Formula	Symmetry	System	Functional	Remark	Specific surface energy [J/m^2]
Sc4AsSe4	I4/m	(001) surface, 8.1 Å film	BEEF-vdW	doubtful: it includes the strain energy of another functional's geometry	0.41
Ti2RuAl3	No. 194	(10-10) facet, thickness t = 8.8 Å	MACE-MPA-0 (machine-learned potential)	-	1.57
Sr2CaAu	No. 62	(010) facet, thickness t = 20.6 Å	PET-OMAD-S (machine-learned potential)	-	0.32
YPd2Si2	No. 139	(100) facet, thickness t = 10.2 Å	HSE06 hybrid DFT	doubtful: it includes the strain energy of another functional's geometry	1.69
Hf2Al	No. 140	(100) facet, thickness t = 10.1 Å	r²SCAN+rVV10+SOC	doubtful: it includes the strain energy of another functional's geometry	2.41
RhPtGe2	No. 31	(010) facet, thickness t = 5.5 Å	HSE06 hybrid DFT	doubtful: it includes the strain energy of another functional's geometry	2.00
PtPd5	No. 12	(010) facet, thickness t = 12.4 Å	TM	doubtful: it includes the strain energy of another functional's geometry	2.20
Ti2Pd2In	P4/mbm	(100) surface, 7.4 Å film	HISS	doubtful: it includes the strain energy of another functional's geometry	1.88
Ir3Pt	No. 123	(110) facet, thickness t = 5.8 Å	PET-MAD-S 1.6 (machine-learned potential)	-	2.68
PtCu2Al2	No. 156	(11-20) facet, thickness t = 8.1 Å	r2SCAN meta-GGA	-	1.48
TaMn2Ge	No. 225	(110) facet, thickness t = 10.4 Å	GGA-PBEsol	-	2.34
CsScS2	P63/mmc	(11-20) surface, 5.7 Å film	r2SCAN meta-GGA	-	0.53